Computed values

With r2SCAN, we obtain for CdTe (F-43m) with I on 3.12% of the Te sites (4.5×10²⁰ cm⁻³) (periodic array of neutral dopants, at the undoped r2SCAN+rVV10 lattice, no spin-orbit coupling) (remark: the same calculation in HSE06 missed its lab check) a theoretical change in the band gap (undoped host with as many electrons in jellium) of -0.011 eV.
With LAK on r2SCAN geometries, we obtain for rhombohedral (R3m) InGaZnO₄ in which 6.25% of the Zn is replaced by La ([La] = 7.7×10²⁰ cm⁻³) (Ga/Zn layer-ordered crystal, periodic neutral dopants, pristine r2SCAN cell, no SOC) (remark: the same calculation in HSE06 missed its lab check) a theoretical change in the band gap (undoped host with as many electrons in jellium) of 0.010 eV, a rise of the absorption edge (undoped host with as many electrons in jellium) of 0.990 eV, an optical effective mass (undoped host with as many electrons in jellium) of 0.393 m_e and a unscreened plasma energy (undoped host with as many electrons in jellium) of 1.64 eV.
Calculations on AlAs (F-43m) with a substitutional beryllium concentration of 1.4×10²¹ cm⁻³ (6.25% of the aluminum sublattice) (neutral dopants on a regular lattice, r2SCAN cell of the dopant-free crystal, SOC off) with LAK on r2SCAN geometries (remark: the same calculation in HSE06 missed its lab check) yield a theoretical change in the band gap (undoped host with as many holes in jellium) of 0.042 eV, an optical effective mass (undoped host with as many holes in jellium) of 0.598 m_e and a unscreened plasma energy (undoped host with as many holes in jellium) of 1.77 eV.
With HSE06 on r2SCAN geometries, we obtain for α-Ga2O3 (R-3c) with Si on 6.25% of the Ga sites (2.6×10²¹ cm⁻³) (periodic array of neutral dopants, at the undoped r2SCAN lattice, no spin-orbit coupling) (remark: this method missed its lab check) a theoretical change in the band gap (undoped host with as many electrons in jellium) of -0.249 eV, an optical effective mass (undoped host with as many electrons in jellium) of 0.492 m_e and a unscreened plasma energy (undoped host with as many electrons in jellium) of 2.70 eV.